Simulation summary

At the DFT-HSE06 level, Fe on Y's site in cubic Y2O3 in Ia-3 (charge -2, spin 3/2, on the Y site with 6 O at a mean 2.28 Å, about C1 symmetry, nucleus: O with 4 Y at 2.23 to 2.29 Å, 3.57 Å from the atom with the most spin) shows a ¹⁷O isotropic hyperfine coupling constant of 2.59 MHz, an axial component of the ¹⁷O hyperfine tensor, (A∥ − A_iso)/2 of 0.30 MHz, an oxygen-17 quadrupole coupling constant (QCC) of -0.75 MHz, an electric field gradient asymmetry parameter of 0.38, a ∫(ρ↑ − ρ↓) dV over the atom's Voronoi cell of -0.027 electrons and a s contribution to the site's PAW-sphere spin magnetisation of -0.001 electrons.
At the r2SCAN on HSE06 geometries level, interstitial Ru in α-Al2O3 in R-3c (charge -1, spin 1/2, about C1 symmetry, nucleus: O with 3 Al at 1.83 to 1.93 Å and 1 Ru at 2.25 Å, 2.25 Å from the atom with the most spin) (remark: this charge is never the stable one; in a test radical the isotropic part was over 25% off the all-electron value) shows a ¹⁷O isotropic hyperfine coupling constant of -63.8 MHz and an axial component of the ¹⁷O hyperfine tensor, (A∥ − A_iso)/2 of -14.3 MHz.
According to DFT-HSE06, a pair made of substitutional La on the Zr site and H in an interstitial position (La_Zr–H_i) in zircon (ZrSiO4) (charge +1, spin 1/2, about C1 symmetry, nucleus: O with 1 Si at 1.68 Å, 1 Zr at 2.22 Å and 1 La at 2.58 Å, with the most spin) (remark: this charge is never the stable one) has a ¹⁷O isotropic hyperfine coupling constant of -59.9 MHz, an axial component of the ¹⁷O hyperfine tensor, (A∥ − A_iso)/2 of -80.4 MHz, an oxygen-17 quadrupole coupling constant (QCC) of -8.40 MHz, an electric field gradient asymmetry parameter of 0.87, a ∫(ρ↑ − ρ↓) dV over the atom's Voronoi cell of 0.505 electrons and a s contribution to the site's PAW-sphere spin magnetisation of 0.011 electrons.
According to DFT-HSE06, a pair made of substitutional Ca on the Hf site and Cu in an interstitial position (Ca_Hf–Cu_i) in monoclinic HfO2 (charge 0, spin 1/2, about C1 symmetry, nucleus: O with 1 Cu at 1.94 Å and 3 Hf at 2.15 to 2.21 Å, 1.94 Å from the atom with the most spin) has a ¹⁷O isotropic hyperfine coupling constant of -41.7 MHz, an axial component of the ¹⁷O hyperfine tensor, (A∥ − A_iso)/2 of -15.4 MHz, an oxygen-17 quadrupole coupling constant (QCC) of -3.07 MHz, an electric field gradient asymmetry parameter of 0.88, a ∫(ρ↑ − ρ↓) dV over the atom's Voronoi cell of 0.084 electrons and a s contribution to the site's PAW-sphere spin magnetisation of 0.005 electrons.
At the r2SCAN on HSE06 geometries level, substitutional Zr on the Mg site (Zr_Mg) in MgO (charge +1, spin 1/2, about D4h symmetry, nucleus: O with 1 Zr at 2.10 Å and 5 Mg at 2.13 to 2.17 Å, 2.1 Å from the atom with the most spin, mean of 2 alike) (remark: in a test radical the isotropic part was over 25% off the all-electron value) shows a ¹⁷O isotropic hyperfine coupling constant of 1.68 MHz and an axial component of the ¹⁷O hyperfine tensor, (A∥ − A_iso)/2 of -0.61 MHz.
According to DD-PBE0 on HSE06 geometries, a pair made of substitutional Be on the Ga site and substitutional F on the O site (Be_Ga–F_O) in β-Ga2O3 in C2/m, #12 (charge +1, spin 1/2, on the Ga site with 4 O at a mean 1.84 Å and the O site with 3 Ga at a mean 1.91 Å, about C1 symmetry, nucleus: O with 1 Be at 1.74 Å and 2 Ga at 1.93 to 2.13 Å, with the most spin) has a ¹⁷O isotropic hyperfine coupling constant of -68.2 MHz, an axial component of the ¹⁷O hyperfine tensor, (A∥ − A_iso)/2 of -119 MHz, an oxygen-17 quadrupole coupling constant (QCC) of -10.6 MHz and a ∫(ρ↑ − ρ↓) dV over the atom's Voronoi cell of 0.767 electrons.
At the r2SCAN on HSE06 geometries level, N on O's site next to interstitial H in hexagonal La2O3 in P-3m1 (charge +1, spin 1/2, on the O site with 6 La at a mean 2.73 Å, about C1 symmetry, nucleus: O with 4 La at 2.39 to 2.49 Å and 1 H at 2.41 Å, 3.02 Å from the atom with the most spin) (remark: this charge is never the stable one; in a test radical the isotropic part was over 25% off the all-electron value) shows a ¹⁷O isotropic hyperfine coupling constant of -6.26 MHz and an axial component of the ¹⁷O hyperfine tensor, (A∥ − A_iso)/2 of -5.96 MHz.
At the PBEsol on HSE06 geometries level, a pair made of substitutional Al on the Zr site and substitutional W on the Hf site (Al_Zr–W_Hf) in ordered Hf0.5Zr0.5O2 in Pc, #7 (polar orthorhombic phase, Hf and Zr in alternate (001) planes, charge -3, spin 1, about C1 symmetry, nucleus: O with 1 Hf at 2.10 Å, 1 W at 2.11 Å and 2 Zr at 2.14 to 2.20 Å, 2.11 Å from the atom with the most spin) shows a ¹⁷O isotropic hyperfine coupling constant of 0.46 MHz, an axial component of the ¹⁷O hyperfine tensor, (A∥ − A_iso)/2 of 2.32 MHz, an oxygen-17 quadrupole coupling constant (QCC) of -1.59 MHz and a ∫(ρ↑ − ρ↓) dV over the atom's Voronoi cell of 0.072 electrons.
According to PBEsol on HSE06 geometries, a pair made of substitutional Nb on the Zr site and an O vacancy (Nb_Zr–V_O) in monoclinic ZrO2 in P21/c, #14 (charge -1, spin 1, on the O site with 4 Zr at a mean 2.21 Å, about C1 symmetry, nucleus: O with 3 Zr at 2.17 to 2.19 Å and 1 Nb at 2.24 Å, 2.24 Å from the atom with the most spin) has a ¹⁷O isotropic hyperfine coupling constant of 1.50 MHz, an axial component of the ¹⁷O hyperfine tensor, (A∥ − A_iso)/2 of 1.91 MHz, an oxygen-17 quadrupole coupling constant (QCC) of 0.71 MHz and a ∫(ρ↑ − ρ↓) dV over the atom's Voronoi cell of 0.069 electrons.
According to DFT-HSE06, a pair made of a Ge vacancy and H in an interstitial position (V_Ge–H_i) in α-quartz GeO2 (charge 0, spin 1/2, about C1 symmetry, nucleus: O with 2 Ge at 1.74 to 1.75 Å, 2.9 Å from the atom with the most spin) has a ¹⁷O isotropic hyperfine coupling constant of -8.05 MHz, an axial component of the ¹⁷O hyperfine tensor, (A∥ − A_iso)/2 of -2.53 MHz, an oxygen-17 quadrupole coupling constant (QCC) of -7.55 MHz, an electric field gradient asymmetry parameter of 0.60, a ∫(ρ↑ − ρ↓) dV over the atom's Voronoi cell of 0.013 electrons and a s contribution to the site's PAW-sphere spin magnetisation of 0.001 electrons.
At the DFT-HSE06 level, substitutional Mn on the Ti site (Mn_Ti) in anatase TiO2 in I41/amd, #141 (charge +1, spin 2, about Cs symmetry, nucleus: O with 1 Mn at 1.94 Å and 2 Ti at 2.10 to 2.32 Å, 1.94 Å from the atom with the most spin) (remark: a lower, rearranged state exists; a state with opposed spins is lower; the ground state is unsure) shows a ¹⁷O isotropic hyperfine coupling constant of -13.9 MHz, an axial component of the ¹⁷O hyperfine tensor, (A∥ − A_iso)/2 of -32.0 MHz, an oxygen-17 quadrupole coupling constant (QCC) of -13.1 MHz, an electric field gradient asymmetry parameter of 0.47, a ∫(ρ↑ − ρ↓) dV over the atom's Voronoi cell of 0.873 electrons and a s contribution to the site's PAW-sphere spin magnetisation of 0.013 electrons.
According to DD-PBE0 on HSE06 geometries, substitutional Ni on the Hf site (Ni_Hf) in hafnon (HfSiO4) (charge -1, spin 3/2, about Cs symmetry, nucleus: O with 1 Si at 1.62 Å, 1 Ni at 1.99 Å and 1 Hf at 2.20 Å, 1.99 Å from the atom with the most spin) has a ¹⁷O isotropic hyperfine coupling constant of -26.1 MHz, an axial component of the ¹⁷O hyperfine tensor, (A∥ − A_iso)/2 of -5.07 MHz, an oxygen-17 quadrupole coupling constant (QCC) of 3.90 MHz and a ∫(ρ↑ − ρ↓) dV over the atom's Voronoi cell of 0.075 electrons.
According to DD-PBE0 on HSE06 geometries, substitutional Co on the Ti site (Co_Ti) in antiferrodistortive SrTiO3 (charge 0, spin 1/2, about C1 symmetry, nucleus: O with 1 Ti at 1.93 Å, 1 Co at 1.94 Å and 4 Sr at 2.66 to 2.78 Å, 1.94 Å from the atom with the most spin) (remark: some of the distortion may be the host's own) has a ¹⁷O isotropic hyperfine coupling constant of -2.64 MHz, an axial component of the ¹⁷O hyperfine tensor, (A∥ − A_iso)/2 of -4.83 MHz, an oxygen-17 quadrupole coupling constant (QCC) of -4.98 MHz and a ∫(ρ↑ − ρ↓) dV over the atom's Voronoi cell of 0.011 electrons.
According to DFT-HSE06, substitutional Pd on the Zn site (Pd_Zn) in ZnO (charge 0, spin 1, about Cs symmetry, nucleus: O with 4 Zn at 1.98 to 2.00 Å, 3.06 Å from the atom with the most spin) has a ¹⁷O isotropic hyperfine coupling constant of -5.30 MHz, an axial component of the ¹⁷O hyperfine tensor, (A∥ − A_iso)/2 of -1.32 MHz, an oxygen-17 quadrupole coupling constant (QCC) of 0.23 MHz, an electric field gradient asymmetry parameter of 0.20, a ∫(ρ↑ − ρ↓) dV over the atom's Voronoi cell of 0.017 electrons and a s contribution to the site's PAW-sphere spin magnetisation of 0.001 electrons.